Calculated properties

Task: estimate the LAK ΔSCF on r²SCAN geometries result for an In atom (with a share of the trapped electrons; neighbours O at 2.18, 2.19, 2.21, 2.24 and 2.40 Å; nearest metal In at 2.81 Å; 5.38 Å from the defect) at interstitial H (charge -1; as a hydroxyl; nearest metals Zn at 2.2 Å, Zn at 2.3 Å, Ga at 2.4 Å, In at 2.7 Å and In at 3.0 Å) in amorphous InGaZnO₄ (a-InGaZnO₄) (remark: not checked against measurements; a learned potential made the glass; it may ionize in a larger cell; metals trap two of the electrons, and in HSE06 such forms are almost never as stable as charge +1; includes a lasting rearrangement of the glass; without the cell's charged background, about 0.2 eV higher per unit of positive charge).
Answer: ΔE_B(In 3d) with respect to the pristine-film In average -0.56 eV

Q: What does rev-vdW-DF2 give for an adlayer of atomic Al on Al-terminated Al3Ti(110) (1.4 nm² cell) (remark: not checked against measurements; lies above a mixture of thinner and denser layers in rev-vdW-DF2)?
A: The average formation energy per adsorbate at a coverage of 8.6 nm⁻², relative to bulk Al is 0.00 eV, the average formation energy per adsorbate at a coverage of 10.7 nm⁻², relative to bulk Al is 0.00 eV, the average formation energy per adsorbate at a coverage of 12.9 nm⁻², relative to bulk Al is 0.01 eV and the average formation energy per adsorbate at a coverage of 15.0 nm⁻², relative to bulk Al is 0.01 eV.

Q: What does r²SCAN give for the Σ9 (111)/(-1-15)[1-10] asymmetric tilt grain boundary in fcc Al?
A: The min. Al-Al interatomic distance, d_min is 2.69 angstrom.

Task: estimate the r²SCAN+rVV10 result for the reaction RuCp2 → Ru(C5H5)* + C5H5* (dissociative adsorption) on (2×2) oxygen-covered Ru(0001) surface at 1/4 monolayer coverage in hcp sites (1.01 nm² supercell) (remark: this method missed its lab check on barriers; a higher saddle may lie on the way; the saddle covers only part of the step).
Answer: activation energy with respect to the adsorbed reactant 0.81 eV, apparent activation energy (TS relative to the separated reactants) -0.30 eV, reverse barrier height E_b,rev 0.72 eV and overall activation energy, largest rise from any state to a later one 0.81 eV

Q: What does ωB97X-D3(BJ) give for gaseous AlCl2(StBu) (name: (tert-butanethiolato)dichloroaluminium)?
A: The zero-point energy E_ZP is 3.499 eV.

Task: estimate the r²SCAN result for the V_N–F complex in HfN (space group Fm3̄m, cubic) (remark: not checked against measurements).
Answer: log₁₀ c_v for 50% F trapping at 100 °C (c_v in vacancies per host atom) -30.1, log₁₀ c_v for 50% F trapping at 400 °C (c_v in vacancies per host atom) -17.4 and log₁₀ c_v for 50% F trapping at 800 °C (c_v in vacancies per host atom) -11.5

Q: What does RPBE//rev-vdW-DF2 give for SiF₃I(ads) → SiF₂I(ads) + F(ads) on hexagonal MoSi₂(101̄1) (Si termination) (remark: not checked against measurements)?
A: The Δ_rE for separately adsorbed species is -0.15 eV.

Task: estimate the r²SCAN+rVV10 result for the band of the antisymmetric N-H stretch of hydrogen-bonded NH2 bonded to Si (the lower in wavenumber of 2 such; 3 modes per cell) at the reacting site after the step N-MoF5* + N2H4 → N-MoF4(NHNH2)* + HF (earlier: MoF6 binds at N-H and loses F as HF; one surface proton had also moved) on β-Si3N4(0001) with 6.0 NH2 and 6.0 NH per nm² (1.5 nm² cell) (remark: such values missed their lab check in r2SCAN+rVV10; the product may have lower forms; rough for a hydrogen-bonded group).
Answer: anharmonicity-corrected wavenumber (Morse model) 3403 cm^-1

Task: estimate the HSE06 result for an oxygen–silicon divacancy in zircon-type HfSiO₄ (lowest-energy configuration for each charge state) (remark: the supercell may bias an open shell's anisotropy; not checked against measurements).
Answer: lowest eigenvalue of the elastic dipole tensor in charge state -3, with the Fermi level at the VBM (positive for lattice expansion) 9.9 eV, P_2 (principal elastic dipole components ordered P_1 ≤ P_2 ≤ P_3, positive = expansive), q = -3, E_F = E_VBM 10.7 eV and maximum eigenvalue of the elastic dipole tensor P_ij for q = -3 and E_F = E_VBM (positive = expansive) 20.1 eV

Task: estimate the r²SCAN result for an In atom (bonded to 6 O; 2.64 Å from the defect) at interstitial H (charge -1; as H on metal; nearest metals In at 1.9 Å, In at 1.9 Å, In at 2.6 Å, In at 2.6 Å and In at 3.8 Å) in amorphous In₂O₃ (a-In₂O₃) (remark: not checked against measurements; a learned potential made the glass; usually not the lowest form at this charge; without the cell's charged background, about 0.2 eV higher per unit of positive charge; with the core hole its sign may differ).
Answer: initial-state In 1s binding energy relative to the average for indium in the defect-free film -0.31 eV and In 1s binding energy shift in the initial-state approximation, relative to the same atom without the defect 0.10 eV

Q: What does ωB97M-V/C-PCM//B3LYP-D4 give for the breaking of the Si-Ge bond in a cluster model of SiGe, SiHF₂-GeH₃, on reaction with F⁻ in the aqueous phase (with 3 extra explicit water molecules and 1 M etchant, via an associative route) (remark: this method missed its lab check; ωB97M-V's barriers for Ge and SiGe are far above those from measured etch rates)?
A: The Δ‡G at 25 °C (greatest increase from the reactants or any preceding local minimum) is 42.9 kJ mol⁻¹ and the lg(k/s⁻¹) per bond from Eyring theory at 25 °C and c(etchant) = 1 mol/L is 5.3.

Task: estimate the HSE06 result for interstitial F in amorphous Ga-Zn oxide (Ga:Zn = 1:5) (at a site where it rests at charge -1 as a fluoride ion, with F bonded to Ga at 1.99 Å, Zn at 2.05 Å, Zn at 2.27 Å, Fermi level at the conduction band minimum, against ½F2) (remark: a learned potential made the glass; not checked against measurements; one site in one model).
Answer: energy of formation for charge state -1 -3.55 eV

Q: What does harmonic transition-state theory on r²SCAN+rVV10//rev-vdW-DF2 give for the dissociation of adsorbed Nb(CO)₂ into adsorbed Nb(CO) and CO on the Si-terminated NbSi₂(101̄2) surface (remark: the same calculation in rev-vdW-DF2 missed its lab check on barriers; the barrier may be too low, as DFT didn't follow the whole path)?
A: The log10 k_fwd (s⁻¹) at 200 °C is 5.7, the log10 k_fwd (s⁻¹) at 300 °C is 6.8 and the log10 k_fwd (s⁻¹) at 400 °C is 7.6.

Q: What does PBEsol on rescaled r²SCAN geometries give for a freestanding 0.2-nm-thick (110)-oriented thin film of AlNi (space group Pm3̄m, cubic) (1-atomic-layer slab, [001] transport direction, 300 K) (remark: not checked against measurements)?
A: The ballistic conductance per unit width at E − E_F = -0.2 eV is 2.69 G₀/nm, the ballistic conductance per unit width at E − E_F = -0.1 eV is 2.48 G₀/nm, the ballistic conductance per unit width at E − E_F = +0.1 eV is 2.33 G₀/nm and the ballistic conductance per unit width at E − E_F = +0.2 eV is 2.38 G₀/nm.

Q: What does scalar-relativistic PBE0 give for an isolated pair of neutral Se and Tl atoms (lowest electronic state found, spin-unrestricted) (remark: unlike r2SCAN's)?
A: The twice the total spin projection (2S_z) at 0.4 Å is 3.

Task: estimate the HSE06 result for an Al dopant on a Hf site neighboring interstitial H in monoclinic HfO₂ (lowest-energy configuration for each charge state) (remark: not checked against measurements).
Answer: shift of the defect formation energy on -1.5% hydrostatic volume change, q = -2, Fermi level pinned at the valence band maximum 2 meV, shift of the defect formation energy on +1.5% hydrostatic volume change, q = -2, Fermi level pinned at the valence band maximum 33 meV, formation energy at -2% (001) biaxial strain relative to the unstrained crystal, charge state -2, Fermi level at the valence band maximum -128 meV, formation energy at +2% (001) biaxial strain relative to the unstrained crystal, charge state -2, Fermi level at the valence band maximum 50 meV, ΔE_f (q = -2, E_F = E_VBM) at -1% strain under uniaxial stress along [100] 82 meV and ΔE_f (q = -2, E_F = E_VBM) at +1% strain under uniaxial stress along [100] -71 meV

Q: What does rev-vdW-DF2//r²SCAN+rVV10 give for bis(cyclopentadienyl)ruthenium adsorbed on a full inhibitor layer of aniline (bound by aniline → C6H6N* + ½ H2; 4.5 per nm²) on clean TiN(100) surface (surface cell area 1.78 nm²) (remark: not checked against measurements; its electronic state is in doubt)?
A: The molecular adsorption energy (negative if bound) is -0.48 eV.

Task: estimate the harmonic transition-state theory on rev-vdW-DF2 result for Al–ligand bond cleavage in Al(CH₃CH(CH₃)O)(CH₃)₂* yielding Al(CH₃)₂* + CH₃CH(CH₃)O* on the Al-terminated γ-TiAl (110) facet (remark: this method missed its lab check on barriers).
Answer: log10 k_fwd (s⁻¹) at 200 °C 5.1, log10 k_fwd (s⁻¹) at 300 °C 6.6, log10 k_fwd (s⁻¹) at 400 °C 7.7, log10(k_rev/s⁻¹) at 300 °C, per site at unit coverages 9.2 and reactive sticking coefficient at 300 °C (log10) 0.0

Task: estimate the scalar-relativistic r²SCAN result for an isolated pair of neutral Xe and Lu atoms (lowest electronic state found, positive if the Lu end is positive).
Answer: dipole moment function μ(R) at R = 0.4 Å 0.57 D, dipole moment function μ(R) at R = 0.45 Å 3.35 D, dipole moment function μ(R) at R = 0.5 Å 7.37 D, dipole moment function μ(R) at R = 0.6 Å 0.54 D, dipole moment function μ(R) at R = 0.7 Å -0.76 D and dipole moment function μ(R) at R = 0.8 Å -1.60 D

Q: What does PBE0-D3(BJ)/SMD//B3LYP-D4 give for the reaction of Sn(OH)₂(CH₃)(OSn(OH)₂(CH₃)) with HBr in water to yield SnBr(OH)₂(CH₃) and Sn(OH)₃(CH₃) (non-ionized species at 1 mol·L⁻¹ in pure water, solvent not modeled explicitly) (remark: checked against only a few measurements)?
A: The Gibbs free energy change for the reaction at 25 °C is -91.1 kJ mol⁻¹.

Q: What does r²SCAN with HSE06 band edges give for interstitial P in α-BeO (remark: a lower state may be missing; such peaks were too low in GaN)?
A: The luminescence band maximum for radiative capture of an electron by the defect with charge +1 is 1.50 eV.

Q: What does HSE06 on r²SCAN geometries give for a Zn atom (bonded to 4 O; 3.35 Å from the defect) (the higher in coupling of 2 such) at an O vacancy (charge +2; the missing O was bonded to 1 In and 3 Zn; nearest metals Zn at 1.7 Å, In at 2.0 Å, Zn at 2.6 Å, Zn at 3.1 Å and Zn at 3.2 Å) in amorphous ternary oxide containing indium and zinc in a mole ratio of 1 to 3 (remark: such values missed their lab check; a learned potential made the glass)?
A: The QCC C_Q for Zn-67 is 17.3 MHz.

Q: What does PBE0-D3(BJ)/SMD//B3LYP-D4 with 12 explicit outer waters give for the aqueous equilibrium [Pb(H2O)6]²⁺ + CH2N5⁻ ⇌ [Pb(CH2N5)(H2O)4]⁺ + 2 H2O (ligand, in any protonation state: 5-aminotetrazolate) (remark: the same calculation in ωB97M-V/SMD missed its lab check; the method's mean absolute error on like measurements is 2.2 log units)?
A: The log10 of the association constant at 25 °C is 2.2.

Task: estimate the transition-state theory on optB88-vdW//r²SCAN+rVV10 result for the reaction [C5H7O2]* + HfCp2Cl2 → Cl* + [C5H7O2]Hf(C5H5)2Cl* (HfCp2Cl2 = dichlorobis(cyclopentadienyl)hafnium) at a full inhibitor layer of acetylacetone (enol) (bound by Hacac → C5H7O2* + ½ H2; 2.7 per nm²) on bare Cu(111) slab (lateral cell area 1.48 nm², under 10 Pa of gas) (remark: not checked against measurements; a higher saddle may lie on the way; a product has no bond to the surface, and might desorb; an unconfirmed saddle; with estimated vibrations).
Answer: base-10 logarithm of the reverse rate coefficient in s⁻¹ at 250 °C -1.9

Q: What does r²SCAN+rVV10 give for the reaction O-H* + RuCpEt(CO)2 → O-RuEt(CO)2* + CpH (RuCpEt(CO)2 = dicarbonyl(cyclopentadienyl)(ethyl)ruthenium) at a full inhibitor layer of (dimethylamino)trimethylsilane (bound by SiMe3(NMe2) + H* → SiC3H9* + C2H7N; 2.8 per nm²) on OH-terminated amorphous SiO₂ (4.1 OH nm⁻²) (surface cell area 1.45 nm²) (remark: an unconfirmed saddle; one patch of a glass that a learned potential made; the slab has a lower form)?
A: The Bader net atomic charge of the reacting O at the saddle point is -1.56 e, the Bader net atomic charge of the reacting H at the saddle point is 0.09 e, the Bader net atomic charge of the reacting Ru at the saddle point is 0.97 e and the Bader net atomic charge of the reacting C at the saddle point is 0.00 e.

Task: estimate the r²SCAN+rVV10 result for the reaction Al-O + H2O → Al-OH + H-O of one molecule with one Al-O bond in amorphous Al2SiO5 (at one 1.87 Å bond picked as typical, with the attacked Al bonded to 5 O, and the leaving O to 4 Al at angles of 84°, 123° and 138° to the bond) (remark: a learned potential made the glass; other bonds change too).
Answer: zero-point correction ΔE_ZPE for the intact molecule adjacent to the bond before reaction (vs. isolated molecule and pristine glass) 0.16 eV and ZPE correction to the reaction energy (from the gas-phase molecule and pristine glass) 0.18 eV

Task: estimate the a collision-limit estimate on ωB97M(2)//PBE0-D3(BJ) result for the gas-phase reaction NbF5(PH3) → NbF5 + PH3 (remark: not checked against measurements).
Answer: log10 of an upper bound on the high-pressure rate constant in s⁻¹ at 200 °C 11.7 and log10 of an upper bound on the high-pressure rate constant in s⁻¹ at 300 °C 12.7

Task: estimate the HSE06-D3(BJ)//r²SCAN+rVV10 result for the reaction Br* + H* → HBr(g) (recombinative desorption) at the two atoms of one dimer (Si-Br and Ge-H) on otherwise H-covered Si(001) with a (2×1) reconstruction (2.36 nm² supercell) (remark: r2SCAN+rVV10 missed its lab check on barriers; no saddle was found).
Answer: activation energy 2.78 eV

Task: estimate the DD-r²SCAN result for a Ga dopant on a Mg site in rock salt MgO (lowest-energy configuration for each charge state) (remark: not checked against measurements).
Answer: diagonal component of the isotropic elastic dipole tensor, P_11 = P_22 = P_33 (charge state +1, E_F at VBM, positive for lattice expansion) -0.9 eV

Task: estimate the HSE06 result for interstitial H near the interface of amorphous SiO2 on amorphous InGaZnO4 (model 2) (0.8 Å into the amorphous InGaZnO4 from interface 2, bonded to 1 O at charge +1, bonded to 1 Ga + 1 In at charge -1, Fermi level at the VBM of amorphous InGaZnO4, against H2 molecules) (remark: one site in one model; not checked against measurements).
Answer: formation energy for a defect charge of +1 -3.40 eV

Q: What does ωB97M(2) with measured sublimation enthalpies give for the reaction Mo(PhEt)2(g) → Mo(s) + 3/2 cyclo[C(CHCH2)CHCHCHCHCH](g) + 2 C2H4(g) (PhEt: ethylbenzene) (remark: the same calculation in ωB97M-V missed its lab check)?
A: The reaction enthalpy at 298 K is 1.87 eV.

Task: estimate the r²SCAN result for a Ni dopant on a Si site in 4H-SiC (space group P6₃mc, hexagonal) (at the h site of Si, total magnetic moment 1 μ_B for q = +1 and 2 μ_B for q = 0).
Answer: mass-weighted displacement ΔQ between charge states +1 and 0 0.80 amu^½ Å and maximum atomic displacement between charge states +1 and 0 0.07 angstrom